Calculated properties

compound & symmetry & case & theory & calculated maximum bandgap in the neighbourhood of the Fermi energy [eV] & calculated ε(lowest unoccupied) − ε(highest occupied) [eV] \\
\hline
AlGaSb$_{2}$ & I-42d, No. 122 & As on the Sb site, 1 in 16 & HSE06 hybrid DFT & 1.235 & 1.235 \\
Al$_{32}$P$_{20}$SiAs$_{11}$ & Cm, No. 8 & - & HSE06 hybrid DFT & 2.135 & 0.000 \\